crystal & case & functional & remark & initial-state contribution to the In 1s binding energy shift from the average over In atoms in the defect-free film [eV] & initial-state In 1s core-level shift (CLS) from the same atom's binding energy in the pristine structure [eV] \\
\hline
amorphous phase of InGaZnO$_4$ (3 K/ps quench) & In atom (bonded to 5 O; 3.34 Å from the defect) at interstitial H (charge -1; as H on metal; nearest metals Ga at 1.7 Å, Zn at 1.8 Å, Ga at 2.5 Å, In at 2.9 Å and In at 3.2 Å) & r2SCAN & not checked against measurements; a learned potential made the glass; usually not the lowest form at this charge; without the cell's charged background, about 0.2 eV higher per unit of positive charge; with the core hole its sign may differ & 0.00 & -0.04 \\